Computed values

Formula & Space group & Case & Method & Remark & Result \\
\hline
BaCuAs$_2$ & #63 & -1% biaxial strain parallel to (001) & HSE12 & - & density of states within about 0.2 eV of the Fermi level 0.207 states/eV per atom \\
ordered TaMoGe0.5Si0.5 & P4mm, #99 & - & AM05 & - & density of states within about 0.2 eV of the Fermi level 0.731 states/eV per atom \\
La$_2$FeZnO$_6$ & #148 & at 15 GPa & PBEsol+SOC & - & density of states within about 0.2 eV of the Fermi level 0.521 states/eV per atom; largest spin moment on one atom 1.654 μB; largest orbital moment on one atom, in size 0.056 μB \\
Zr$_3$C & #71 & - & r2SCAN & - & density of states within about 0.2 eV of the Fermi level 0.823 states/eV per atom; mean Fermi velocity 2.949 10⁵ m/s \\
2H-tantalum disulfide & - & [1-100] axis strained uniaxially by +3% & rev-vdW-DF2 & - & density of states within about 0.2 eV of the Fermi level 0.807 states/eV per atom; energy relative to the unstrained cell 9.605 meV/atom; uniaxial stress, positive in tension 5.343 GPa \\
PtNiSe$_4$ & #10 & - & rVV10 & - & density of states within about 0.2 eV of the Fermi level 0.460 states/eV per atom; shear modulus (Hill average) 26.97 GPa; Young's modulus (Hill average) 70.20 GPa; Poisson's ratio (Hill average) 0.301 \\
TiInSeS & #160 & fixed ZrInSeS cell & HSE06 & - & density of states within about 0.2 eV of the Fermi level 0.612 states/eV per atom; mean Fermi velocity 3.644 10⁵ m/s \\
V3Cu & Cmmm & at 5 GPa & r2SCAN & - & density of states within about 0.2 eV of the Fermi level 0.853 states/eV per atom; mean Fermi velocity 3.510 10⁵ m/s \\
CsCl-type cobalt aluminide & - & +2% biaxial strain parallel to (111) & LDA & - & density of states within about 0.2 eV of the Fermi level 0.503 states/eV per atom; mean Fermi velocity 3.059 10⁵ m/s; energy relative to the unstrained cell 12.65 meV/atom; mean in-plane stress, positive in tension 8.781 GPa \\
La$_2$NiP$_2$ & #139 & -1.5% biaxial strain parallel to (100) & MS2 & - & density of states within about 0.2 eV of the Fermi level 0.267 states/eV per atom \\
SnPtS$_2$Te$_2$ & #10 & [100] axis strained by -3.6%, remaining dimensions unchanged & optB88-vdW & - & density of states within about 0.2 eV of the Fermi level 0.200 states/eV per atom \\
cobalt disilicide (CoSi$_2$) & #140 & at 1.5 GPa & PBEsol & - & density of states within about 0.2 eV of the Fermi level 0.340 states/eV per atom \\
ScZr3 & P4/mmm & on the lattice of YZr3 & vdW-DF-cx & - & density of states within about 0.2 eV of the Fermi level 1.597 states/eV per atom; mean Fermi velocity 2.351 10⁵ m/s \\
In$_2$AlNAs$_2$ & #156 & - & mBEEF & - & density of states within about 0.2 eV of the Fermi level 0.100 states/eV per atom \\
La$_3$SnO & #221 & - & HISS & - & density of states within about 0.2 eV of the Fermi level 0.750 states/eV per atom \\
Zr$_5$V & #12 & - & HISS & - & density of states within about 0.2 eV of the Fermi level 0.907 states/eV per atom \\
HfRh2Zn & I4/mmm & on the lattice of TaRh2Zn & PBEsol & - & density of states within about 0.2 eV of the Fermi level 0.414 states/eV per atom; mean Fermi velocity 6.319 10⁵ m/s \\
B2 CoGa & - & - & r2SCAN & - & density of states within about 0.2 eV of the Fermi level 0.628 states/eV per atom; mean Fermi velocity 2.626 10⁵ m/s \\
Ti3Co2Ag3 & P-62m & on the lattice of Ti3Co2Cu3 & LDA & - & density of states within about 0.2 eV of the Fermi level 0.653 states/eV per atom \\
Ti$_4$TaV$_3$Mn$_2$ & #38 & [100] axis strained uniaxially by +2% & r2SCAN & - & density of states within about 0.2 eV of the Fermi level 1.257 states/eV per atom; energy relative to the unstrained cell 2.991 meV/atom; uniaxial stress, positive in tension 3.219 GPa \\
Ti$_2$CAs & #194 & - & HSE06 & - & density of states within about 0.2 eV of the Fermi level 0.525 states/eV per atom \\
SrCr$_2$Sb$_2$ & #164 & - & PBEsol+SOC & - & density of states within about 0.2 eV of the Fermi level 0.389 states/eV per atom; largest spin moment on one atom 3.606 μB; largest orbital moment on one atom, in size 0.003 μB \\
AlNiCu2 & Pmm2 & - & LDA & - & density of states within about 0.2 eV of the Fermi level 0.371 states/eV per atom; mean Fermi velocity 6.236 10⁵ m/s \\
Rh$_7$Ga & #225 & - & HSE06 & doubtful & density of states within about 0.2 eV of the Fermi level 0.563 states/eV per atom \\